{"compound": "the gas-phase reaction Al(SiMe3)3 → Al(SiMe3)2 + SiMe3", "method": "PBE0-D3(BJ)", "remark": "not checked against measurements", "bond dissociation enthalpy at 298 K [kJ/mol]": 264.0, "reaction entropy at 298 K and 1 bar [J/(mol K)]": 174}
{"compound": "amorphous In-Ga-Zn oxide (In:Ga:Zn = 3:1:1)", "system": "O atom (bonded to 3 In and 1 Zn; 2.93 Å from the defect) at an O vacancy holding one H (charge +1; as H on metal; the missing O was bonded to 2 In and 1 Ga; nearest metals Ga at 1.6 Å, In at 2.2 Å, In at 2.6 Å, In at 3.2 Å and In at 3.6 Å)", "method": "LAK on r2SCAN geometries", "remark": "such values missed their lab check; a learned potential made the glass; the sign means little, as η is near 1", "quadrupole coupling C_Q of ¹⁷O [MHz]": -2.16}
{"compound": "Si(100)-(2×1), with one OH and one H on each dimer, and every OH on the same side of the row", "system": "surface Si atom (bonded to O and 2 Si, and to O of the adsorbate; 1.5 Å below the adsorbate-free surface's top heavy atom) beside reacted CO2 (inserted into a surface Si-Si bond), coverage 0.85 per nm²", "method": "PBEsol ΔSCF on r2SCAN+rVV10 geometries", "remark": "other products may be lower", "core-level Si 2p3/2 binding energy (from the vacuum level of the adsorbate-free surface, calibrated to one measured line) [eV]": 105.32, "core-level Si 2p3/2 binding-energy shift (relative to the substrate's own line) [eV]": 1.61}
{"compound": "single N-for-O substitution in amorphous-phase Ga2O3", "system": "O site, d(Ga–O) = 1.83, 1.93, 1.95 Å in the defect-free cell, EF = E_CBM, chemical potentials from ½N2 and ½O2", "method": "HISS", "remark": "a learned potential made the glass; not checked against measurements, and a related check on crystals missed; one site in one model", "formation energy (charge +1) [eV]": 6.75, "formation energy (charge -1) [eV]": 2.62}
{"compound": "alpha-gallium nitride", "system": "defect pair of Al on the Ga site and an interstitial F atom, charge +1, Cs symmetry, local vibrational mode: the 4th highest of 7, mostly of atoms other than the defect's F and Al, in a phonon gap", "method": "r²SCAN", "share of the mode's kinetic energy (on an N 1.53 Å from the defect's F)": 0.32, "share of the mode's kinetic energy (on a nearby N)": 0.28, "share of the mode's kinetic energy (on the defect's Al)": 0.08, "share of the mode's kinetic energy (on an N 1.85 Å from the defect's Al, the higher in share of 2 such)": 0.03, "share of the mode's kinetic energy (on an N 1.85 Å from the defect's Al, the lower in share of 2 such)": 0.03}
{"compound": "the reaction SiCl2F* → SiClF* + Cl* on Si-terminated Mo3Si(110)", "method": "r2SCAN+rVV10//rev-vdW-DF2", "remark": "the same calculation in rev-vdW-DF2 missed its lab check", "activation barrier from the adsorbed reactant [eV]": 0.45}
{"compound": "low-density a-InGaZnO4 model with ρ = 5.53 g·cm⁻³", "system": "mean spectrum of 8 random O atoms, pristine, quenched model 4, 1 eV broadening, energies calibrated against the measured ZnO peak", "method": "r2SCAN with half a core hole", "remark": "such values missed their lab check; a learned potential made the glass", "onset of the O K-edge absorption (where the cross-section reaches 0.25 Mb) [eV]": 531.82, "centroid of the O K-edge absorption (over 528 to 548 eV) [eV]": 538.85, "peak energy of the O K-edge absorption (1st of 2 peaks) [eV]": 533.6, "peak energy of the O K-edge absorption (2nd of 2 peaks) [eV]": 537.0}
{"compound": "amorphous In-Ga-Zn oxide (In:Ga:Zn = 4:1:1)", "system": "O atom (bonded to 1 In, 1 Ga and 1 Zn; 3.66 Å from the defect) at an O vacancy (charge 0; the missing O was bonded to 1 In, 1 Ga and 2 Zn; nearest metals Ga at 1.6 Å, In at 1.7 Å, Zn at 2.4 Å, Zn at 2.5 Å and Zn at 3.5 Å)", "method": "r²SCAN", "remark": "such values missed their lab check; a learned potential made the glass", "quadrupole coupling C_Q of ¹⁷O [MHz]": 5.35, "field-gradient asymmetry η": 0.47}
{"compound": "amorphous In-Ga-Zn oxide (In:Ga:Zn = 1:1:2)", "system": "In atom (bonded to 5 O at 2.07 to 2.27 Å), defect-free, quenched sample 5", "method": "HSE06 on r2SCAN geometries", "remark": "such values missed their lab check, which had only other elements; a learned potential made the glass", "quadrupole coupling C_Q of ¹¹⁵In [MHz]": -192}
{"compound": "amorphous Ga-Zn oxide (Ga:Zn = 5:1)", "system": "Ga atom (neighbours O at 1.85, 1.86, 1.86 and 1.87 Å; nearest metal Ga at 3.11 Å; 1.67 Å from the defect) at an O vacancy (charge +1; the missing O was bonded to 2 Ga and 1 Zn; nearest metals Ga at 1.7 Å, Ga at 2.5 Å, Zn at 2.8 Å, Ga at 3.4 Å and Ga at 3.6 Å)", "method": "HSE06 on r2SCAN geometries", "remark": "a learned potential made the glass; it may ionize in a larger cell; this form is never the stable one in HSE06", "net s spin on the atom (in its PAW sphere) [electrons]": 0.012, "net p spin on the atom (in its PAW sphere) [electrons]": 0.008, "net d spin on the atom (in its PAW sphere) [electrons]": 0.000}
{"compound": "hydroxylated (0001) surface of hexagonal La2O3 with 10.0 OH groups per nm²", "system": "reaction OH* + BuSH → SBu* + H2O (BuSH = butanethiol), at a gas pressure of 10 Pa, in a 1.20 nm² simulation cell", "method": "transition-state theory on optB88-vdW//r2SCAN+rVV10", "remark": "not checked against measurements; an upper limit; the slab has a lower form; the surface has many forms, and lower ones may exist", "Arrhenius activation energy of desorption of the gaseous product (250 °C) [eV]": 0.74, "log10 of the rate constant of desorption of the gaseous product in s⁻¹ (250 °C)": 9.2}
{"compound": "electron-induced dipolar dissociation of gaseous CH2ClBr into H⁻ and CHClBr⁺", "method": "ωB97M-V//ωB97X-D3(BJ)", "remark": "not checked against measurements", "thermochemical threshold energy at 0 K [eV]": 11.44}
{"compound": "aqueous cleavage of the In-O bond of In(OH)2(H2O)-OSn(OH)3 (a cluster model of an oxide of In, Ga, Zn or Sn, such as IGZO or ITO) by HF", "system": "3 additional explicit H₂O, etchant at 1 mol L⁻¹, path starting with binding of the new group at the metal center", "method": "r2SCAN-D4/SMD//B3LYP-D4", "remark": "this method missed its lab check; the metal has fewer neighbors than in many solids, so may react far more easily than its film; the metal may hold too few waters; ωB97M-V's barriers on metals are below measured ones; forms with a further bridge, which can be much lower, were left out", "Gibbs energy barrier at 25 °C (largest rise from the reactants or any minimum reached first) [kJ/mol]": 43.9, "log10 of the Eyring rate per bond in s⁻¹ (25 °C, 1 mol/L of etchant)": 5.1}
{"compound": "Mg_Ti in Al3Ti(110) (Al-terminated, site depth 1.3 Å)", "method": "r2SCAN+rVV10 on rescaled rev-vdW-DF2 geometries", "remark": "the same calculation in rev-vdW-DF2 missed its lab check on pure metals", "substitution energy (Mg taken from solid Mg, Ti returned to solid Ti) [eV]": 1.69, "segregation energy (from the like site 4.0 Å deep, negative if this site is favored) [eV]": 0.04}
{"compound": "gas-phase electron-impact dissociative ionization e + MnOCl → MnO⁺ + Cl + 2e", "method": "PBE0-D3(BJ)//ωB97X-D3(BJ)", "remark": "not checked against measurements", "thermochemical threshold energy at 0 K [eV]": 12.35}
{"compound": "interstitial O near the interface of amorphous HfO2 on amorphous InGaZnO4", "system": "1.8 Å into the amorphous HfO2 from interface 1, bonded to 3 Hf at charge +2, bonded to 1 Ga + 2 Hf + 1 In at charge -2", "method": "r²SCAN", "remark": "one site in one model; one charge is only metastable; the defect moves or rebonds away from this site; the same calculation in HSE06 missed its lab check", "transition level above valence band of amorphous InGaZnO4 (0/-1) [eV]": 1.89}
{"compound": "CuAu-ordered Ga0.5Al0.5As", "space_group": "P-4m2, No. 115", "system": "Co on the Al site, chemically ordered alloy", "method": "r2SCAN with HSE06 band edges", "remark": "a further charge may be stable; this method missed its lab check", "lowest stable charge [e]": -1}
{"compound": "amorphous InGaZnO_x (In/Ga/Zn molar ratio 2/2/1)", "system": "O atom (bonded to 1 In, 1 Ga and 1 Zn at 1.86 to 2.14 Å), melt-quench model no. 2, without defects", "method": "HSE06 on r2SCAN geometries", "remark": "such values missed their lab check; a learned potential made the glass", "quadrupole coupling C_Q of ¹⁷O [MHz]": 4.82}
{"compound": "Ru(0001) fully covered with fcc-site H", "system": "O atom (bonded to Ru, and to Ru of the surface; one of 2 alike) of intact adsorbed RuO4, areal coverage of 0.99 per square nanometer", "method": "PBEsol ΔSCF on r2SCAN+rVV10 geometries", "remark": "its lab check passed, but had no case like this; at best metastable, as a reacted form is lower", "core-level O 1s binding energy (from the Fermi level, calibrated to one measured line) [eV]": 529.77}
{"compound": "reaction MoCpN(CO)* → MoN(CO)* + (Cp)* on Mo(110)", "method": "harmonic transition-state theory on RPBE//rev-vdW-DF2", "remark": "only an estimate, as no saddle converged", "log10 of the forward rate constant in s⁻¹ (200 °C)": -8.4, "log10 of the forward rate constant in s⁻¹ (300 °C)": -4.8, "log10 of the forward rate constant in s⁻¹ (400 °C)": -2.2, "log10 of the backward rate constant in s⁻¹ (300 °C, per site at unit coverages)": 0.6}
{"compound": "SnH2(AsH3) → SnH(AsH3) + H (gas phase)", "method": "PBE0-D3(BJ)//ωB97X-D3(BJ)", "remark": "not checked against measurements", "bond dissociation energy at 0 K [eV]": 2.57}
{"compound": "WHF + H⁻ channel of DEA to gaseous WH2F", "method": "ωB97M-V//ωB97X-D3(BJ)", "remark": "not checked against measurements", "thermochemical threshold energy at 0 K [eV]": 2.31}
{"compound": "gaseous OsCl", "system": "name: osmium monochloride", "method": "r2SCAN-D4//ωB97X-D3(BJ)", "remark": "not checked against measurements; includes a large, rough spin-orbit shift", "vertical ionization energy [eV]": 8.65, "adiabatic ionization energy [eV]": 8.63, "vertical electron affinity [eV]": 1.58, "adiabatic electron affinity [eV]": 1.77}
{"compound": "V_O in a-Ga-Zn-O (Ga:Zn = 1:2)", "system": "156-atom model no. 7", "method": "DD-PBE0 + transition-state theory with r2SCAN prefactors", "remark": "a learned potential made the glass; not checked against measurements; the highest saddle's energy is only estimated; corrected for the glass's own relaxation", "log10 of the defect's diffusivity in cm²/s (at 100 °C, Fermi level at the conduction band minimum, with trapping at charge 0)": -35.1, "log10 of the defect's diffusivity in cm²/s (at 200 °C, Fermi level at the conduction band minimum, with trapping at charge 0)": -27.3, "log10 of the defect's diffusivity in cm²/s (at 300 °C, Fermi level at the conduction band minimum, with trapping at charge 0)": -22.2, "log10 of the defect's diffusivity in cm²/s (at 400 °C, Fermi level at the conduction band minimum, with trapping at charge 0)": -18.6}